Simulation summary

At the PBEsol level, B1 CrC shows a magnetic moment of 0.31 μB per atom.